Computed values

a-Al2O3 with F coverage of 7.2 nm⁻², F atom (bonded to Si) of intact adsorbed SiF4, at a coverage of 0.90/nm² by r²SCAN ΔSCF on r²SCAN+rVV10 geometries (remark: its lab check passed, but had no case like this; one small patch, and a learned potential made the glass; the surface is metastable, as it has a lower form; at best metastable, as a reacted form is lower; a bond of the surface opens) -> F 1s core-electron binding energy (CEBE) from the adsorbate-free substrate's vacuum level on a scale anchored to one measured line 693.32 eV
silicon adlayer on silicon-terminated TaSi2(10-12), surface cell area 1.53 nm² by RPBE//rev-vdW-DF2 (remark: not checked against measurements; the surface itself rearranges) -> average formation energy per adsorbate at a coverage of 11.8 nm⁻², relative to gas-phase SiH4 and H2 0.04 eV
zinc-blende SiGe (F-43m), Sn on Ge's site next to interstitial H, an ordered alloy, charge -1, atom: Ge with 4 Si at 2.38 to 2.40 Å, 2.7 Å from the defect by r²SCAN ΔSCF (remark: such values missed their lab check; one k-point can split like atoms by about 0.3 eV) -> Ge 2p core-level binding energy shift from the defect-free crystal -0.47 eV, Ge 2p initial-state CLS vs. defect-free bulk -0.41 eV, final-state relaxation contribution to the Ge 2p BE shift from the perfect-lattice value -0.06 eV
gas-phase dissociation Pt(MeCp)Me3⁺ → PtMe3⁺ + MeCp by ωB97M-V//ωB97X-D3(BJ) (remark: not checked against measurements) -> dissociation energy (T = 0 K) 2.30 eV
polar orthorhombic (Pca21) Hf0.5Zr0.5O2 with Gd on 3.12% of the cation sites and Ta on 3.12% of the cation sites, zero stress, single Hf15Zr15GdTaO64 SQS, homogeneous polarization switching via the tetragonal phase by r2SCAN (remark: the same calculation in r2SCAN+rVV10 missed its lab check; real films switch at far lower fields) -> intrinsic switching field from the maximum slope of the energy path, forward 13.6 MV/cm, homogeneous-switching coercive field from the path's steepest slope, backward 13.1 MV/cm
monoclinic HfO2 (P21/c), Ba on Hf's site, net spin 1 μB at charge +1 and 0 μB at charge 0 by HSE06 (remark: from an extrapolated curve; such barriers missed their lab check, and real ones can be far lower) -> classical activation energy for electron capture at charge +1, from the CC diagram 1.82 eV
gas-phase ion-pair formation e⁻ + NEtMe → CH3NCHCH3⁺ + H⁻ + e⁻, parent molecule: ethylmethylaminyl radical by ωB97M-V//ωB97X-D3(BJ) (remark: not checked against measurements) -> thermochemical reaction threshold ΔE(0 K) 9.18 eV
bare Cu(111) versus β-Si3N4(0001) with 6.0 OH and 6.0 NH per nm², initial uptake of HfI4 with no inhibitor, precursor at 10 Pa by transition-state theory on r²SCAN+rVV10 (no better than guessing on published processes) (remark: this method missed its lab check on sticking probabilities; first steps on ideal surfaces, not a film's selectivity; the limits are for a further step that takes 1 s or no time; the slab has a lower form; this approach missed its lab check on selectivity; uptake on Cu(111) may be too high; uptake on hydroxylated Si3N4 may be too low) -> lower bound on log10 of the Cu(111):hydroxylated Si3N4 uptake-rate ratio at 150 °C 0.0, upper limit of the base-10 logarithm of the rate of uptake on Cu(111) relative to that on hydroxylated Si3N4 at 150 °C 5.7
interstitial H near the interface of Al2O3 on Si(001), 0.2 Å into the Si from interface 2, the lower (001) face of Si against Al2O3, bonded to 1 O at charge +1, bonded to 1 Si at charge -1 by HSE06 (remark: one site in one model) -> total spin magnetization in charge state -1 0.00 Bohr magnetons, shortest bond length of the H atom, to Si, charge state -1 1.516 angstrom, Q(H) from IAO analysis, charge state -1 -0.19 e
ligand loss from Al(N(CH3)2)2* to give Al(N(CH3)2)* and N(CH3)2* on aluminum/cobalt-terminated CoAl(110) by r²SCAN+rVV10//rev-vdW-DF2 (remark: the same calculation in rev-vdW-DF2 missed its lab check; the slab's lower magnetic state isn't used) -> energy barrier for the surface reaction from the adsorbed initial state 0.44 eV
a-InGaZnO4, O atom (bonded to 1 In, 2 Ga and 1 Zn; 3.65 Å from the defect) at an O vacancy holding two H (charge +2; as one H on metal and a hydroxyl; the missing O was bonded to 1 Ga and 3 Zn; nearest metals Zn at 1.8 Å, Zn at 1.9 Å, Zn at 2.7 Å, Ga at 3.1 Å and In at 3.4 Å) by r2SCAN (remark: not checked against measurements; a learned potential made the glass; without the cell's charged background, about 0.2 eV higher per unit of positive charge; with the core hole its sign may differ) -> initial-state contribution to the O 1s binding energy shift from the average over O atoms in the defect-free film 0.51 eV, initial-state ΔBE(O 1s) vs. the same atom without the defect 0.09 eV
trimethyl(pyrrolidino)silane adsorbed on α-cristobalite SiO2(101) with 4.9 single silanols per nm², undissociated, 0.61 molecules/nm² by r²SCAN+rVV10 -> energy cost of deforming the surface to its adsorbed geometry 0.33 eV, adsorbate contribution to the deformation energy 0.07 eV, adsorbate-surface interaction energy E_int at the adsorbed geometry -1.48 eV, adsorption energy contribution from nonlocal vdW correlation -0.44 eV
the aqueous conversion of [Co(C2H3N3)(H2O)5]³⁺ (octahedral, singlet, ligand bound by 1 ring N, protonated at ring N) to [Co(C2H4N3)(OH)(H2O)4]³⁺ (octahedral, quintet, ligand bound by 1 ring N, protonated at ring N ×2), balanced by liquid water; ligand, in any protonation state: 1,2,4-triazole by r²SCAN-D4/SMD//B3LYP-D4 with no outer waters (remark: not checked against measurements) -> standard-state Gibbs free energy change (25 °C) 44.6 kJ/mol
bixbyite In2O3 (Ia-3), Ti on In's site, in its lowest form at each charge by HSE06 (remark: not checked against measurements) -> lowest eigenvalue of the elastic dipole tensor in charge state +1, with the Fermi level at the VBM (positive for lattice expansion) -8.6 eV, intermediate principal value of the elastic dipole tensor (positive = expansive) for charge state +1, Fermi level at the VBM -8.4 eV, largest eigenvalue of the defect force-dipole tensor at charge +1, with the Fermi level at the valence band edge (positive when the defect expands the lattice) -7.9 eV
electron-impact fragmentation of Ta(GeH3)Cl4 gas into the cation Ta(GeH3)Cl3⁺ and the atomic anion Cl⁻ by ωB97M-V//ωB97X-D3(BJ) (remark: not checked against measurements) -> thermochemical reaction threshold ΔE(0 K) 7.37 eV
β-Si3N4 (P63/m), O(N)–C(Si) complex, charge -1, on the N site with 3 Si at 1.73 to 1.74 Å, atom: C with 3 N at 1.51 to 1.54 Å and 1 Si at 1.95 Å, part of the defect by r2SCAN -> QTAIM atomic charge of C in the ground state 0.45 e